| Crystal | Symmetry | Case | Theory | Remark | Surface energy [J/m²] |
|---|---|---|---|---|---|
| Rh₄Cr₃Mo (100) | I4/mmm | 5.6 Å thick film | SevenNet-l3i5 (machine-learned potential) | not the ground state | 2.0 |